Calculated properties

- gadolinium sesquioxide [#115]: hybrid DFT (HSE06) max. atomic spin moment m_s 6.842 μ_B
- VZrHfS6 [#8], spins alternating (010) planes: HSE06+D3(BJ) max. atomic spin moment m_s 1.110 μ_B
- OsLiCl6 [#166], at 1 GPa: AM05 max. atomic spin moment m_s 1.766 μ_B
- GaNi2BiO6 [#146], -3.6% biaxial strain in the (11-20) plane: r2SCAN+rVV10 max. atomic spin moment m_s 1.549 μ_B
- C14H20CuF12N2O2 [P2/c]: PBEsol+SOC max. atomic spin moment m_s 0.530 μ_B, highest atom-resolved orbital moment m_L in absolute value 0.020 μ_B
- CuUCsSe3 [#63], +0.5% biaxial strain in the (100) plane: hybrid DFT (HSE06) max. atomic spin moment m_s 1.942 μ_B
- Rb2MnI4 [I4/mmm]: hybrid DFT (HSE06) (remark: not the ground state) max. atomic spin moment m_s 4.537 μ_B
- PtPdTm2Sb2 [#115]: hybrid DFT (HSE06) max. atomic spin moment m_s 2.007 μ_B